First-principles data

When rhombohedral ordered Ba<sub>0.75</sub>Sr<sub>0.25</sub>Mg<sub>2</sub> (R3m) is calculated with r²SCAN, the density of states at the Fermi energy is 1.05 per eV per atom.

When tetragonal Ti<sub>2</sub>MoSn (P4/mmm) is calculated with r²SCAN, the imaginary part of the interband dielectric function at 3 eV is 24 and the imaginary part of the interband dielectric function at 5 eV is 12.

When monoclinic BaAg(SeO<sub>3</sub>)<sub>2</sub> (C2/c) is calculated with HSE06, the calculated smallest direct gap is 1.49 eV.

When trigonal MgZrPt<sub>2</sub>Zn<sub>2</sub> (P-3m1) is calculated with r²SCAN, the calculated E<sub>g</sub> (with SOC) is 0.00 eV.